Simulation summary

SnCuYS3 (Ama2, no. 40) / SevenNet-l3i5 (machine-learned potential) / formation energy: -1.05 eV/atom
ordered Mg0.75Cd0.125Zn0.125Te (P4/mmm, no. 123) / r²SCAN / formation energy: -0.81 eV/atom
Ag2CuAl (P4mm) / HSE / calculated band gap: 0.00 eV
Al2Ag2La (I4/mmm, no. 139), +3% uniaxial strain along [110], other dimensions held / DFT-LDA / density of states within about 0.2 eV of the Fermi level: 0.617 states/eV per atom / energy relative to the unstrained cell: 6.423 meV/atom / uniaxial stress, positive in tension: 3.292 GPa
Mo2Nb (Cmcm, no. 63), at 4 GPa / r²SCAN / density of states within about 0.2 eV of the Fermi level: 0.478 states/eV per atom
NbSi2C3 (P3m1, no. 156) / EV93 / resistivity times mean free path, ρλ (along c): 17.68 10⁻¹⁶ Ω m²
SrLiSb (P-6m2) / HSE / calculated smallest direct gap: 1.552 eV
SrZn4 (I4/mmm) / GGA-PBEsol / density of states within about 0.2 eV of the Fermi level: 0.363 states/eV per atom / Drude plasma energy (mean over directions): 5.826 eV / Drude plasma energy (in the basal plane): 5.730 eV / Drude plasma energy (along c): 6.013 eV / resistivity times mean free path, ρλ (mean over directions): 13.19 10⁻¹⁶ Ω m² / resistivity times mean free path, ρλ (in the basal plane): 13.61 10⁻¹⁶ Ω m²